DFT results

Mn substituting for Cu in Ru3CuAl6 (C2) (1 in 4) was studied in DFT-PBEsol, where its DOS near EF (about ±0.4 eV) equals 0.375 states/eV per atom. A (110)-oriented surface of Sn3Ba2O8 (No. 12) (5.7 Å thin film) was studied in DFT-PBEsol, where its γ_surf equals 0.82 J/m2. Within AM05, Ga4Si2TeSe (No. 82) (remark: doubtful: it includes the strain energy of another functional's geometry) is found to have a mixing enthalpy with respect to I-42d Ga2SiTe and I-42d Ga2SiSe of 8.398 meV/atom. Within r2SCAN+D3(BJ)+SOC, the (110) surface of MgHfPtZn (F-43m) (9.1 Å film) is found to have a DOS near EF (about ±0.2 eV) of 0.550 states/eV per atom. A neutral In-on-P antisite (site 2 of 3) in In2PAs (Pm) (24-atom cell, from the pure elements) was studied in PET-OMat-S (machine-learned potential), where its E_f equals 2.00 eV. The point defect Sn_Ga (next to 4 Sb) in Ga5PSb4 (No. 82) (1 out of 20) was studied in hybrid DFT (HSE06), where its calculated width of the largest electronic gap close to EF equals 0.867 eV and its calculated electronic gap between occupied and empty levels equals 0.000 eV. Within DFT (r2SCAN), a neutral Zn vacancy (site 2 of 5) in Cd5Zn5S8Se2 (Cm) (40-atom cell) (remark: doubtful: the moment doesn't fit the electron count, so bands are partly filled on this k-mesh) is found to have a total spin magnetic moment of the cell of 0.988 μB and a largest on-site spin moment of 0.269 μB. Sn substituting for Al (site 1 of 3) in Hf2CoAl8 (Cmmm) (1 in 24) was studied in DFT (r2SCAN), where its substitution energy E_sub equals 1.13 eV. A (10-10)-oriented surface of Li2TeF6 (No. 162) (13.1 Å thin film) was studied in DFT (r2SCAN), where its γ_surf equals 0.33 J/m2. A (11-20)-oriented surface of GaZn2CuY4 (No. 166) (7.4 Å thin film) was studied in MACE-MPA-0 (machine-learned potential), where its γ_surf equals 0.99 J/m2. Within hybrid DFT (HSE06), a (100)-oriented surface of Zn3BeTe4 (No. 121) (6.0 Å thin film) is found to have an ionization potential (IP) of 5.70 eV. A (100)-oriented surface of Zn2MgSe2Te (No. 44) (6.2 Å thin film) was studied in hybrid DFT (HSE06), where its calculated Eg equals 3.04 eV. Within DFT (r2SCAN), the point defect S_Se (site 4 of 5) in In2Se5 (No. 1) (1 out of 20) (remark: doubtful: it includes the strain energy of another functional's geometry) is found to have a substitution energy E_sub of 0.02 eV. Within DFT-PBEsol, Pt substituting for Ag in Ca2AgSi3 (Fmmm) (1 in 4) is found to have a DOS near EF (about ±0.4 eV) of 0.265 states/eV per atom. Within DFT (r2SCAN), W2AlGaSe8 (Cm) is found to have a modulus of rigidity (Hill average) of 33.29 GPa, an isotropic Young's modulus in the Voigt–Reuss–Hill (VRH) scheme of 83.45 GPa, a mixing enthalpy with respect to C2/m WAlSe4 and C2/m WGaSe4 of 0.373 meV/atom, a Voigt-Reuss-Hill Poisson ratio ν_VRH of 0.254, a polycrystalline longitudinal sound velocity of 3.814 km/s and a transverse sound velocity vt of the polycrystalline aggregate of 2.191 km/s. Within SCAN+rVV10, Cs4Sb2O5 (Cm) (remark: doubtful) is found to have a hole effective mass (harmonic mean over directions) of 2.053 m0.